r2SCAN on HSE06 geometries gives a pair made of substitutional Li on the Mg site and substitutional Li on the Mg site in MgO (charge -1, spin 1/2, about C2v symmetry, nucleus: Mg with 6 O at 2.06 to 2.14 Å, 4.78 Å from the atom with the most spin, mean of 2 alike) (remark: HSE06, which gave the structure, may spread the hole too far) a quadrupole coupling eQVzz/h of ²⁵Mg of -1.57 MHz and a net spin on the atom (in its Voronoi cell) of 0.000 electrons.
PBEsol on HSE06 geometries predicts that a pair made of substitutional vanadium on the Si site and substitutional Mg on the Si site in 4H-SiC in P6<sub>3</sub>mc, No. 186 (4H polytype, charge +1, spin 1, on the hexagonal site of Si and the quasi-cubic site of Si, about Cs symmetry, nucleus: Mg with 4 C at 2.09 to 2.16 Å, part of the defect, 2.12 Å from the atom with the most spin) has a quadrupole coupling eQVzz/h of ²⁵Mg of -5.84 MHz and a net spin on the atom (in its Voronoi cell) of 0.084 electrons.
DD-PBE0 on HSE06 geometries predicts that a pair made of substitutional Mg on the Al site and substitutional Ge on the Al site in alpha-Al<sub>2</sub>O<sub>3</sub> in R-3c, No. 167 (charge -1, spin 1/2, about C3 symmetry, nucleus: Mg with 6 O at 1.95 to 2.11 Å, part of the defect, 2.72 Å from the atom with the most spin) (remark: this charge is never the stable one) has a quadrupole coupling eQVzz/h of ²⁵Mg of 5.45 MHz and a net spin on the atom (in its Voronoi cell) of -0.001 electrons.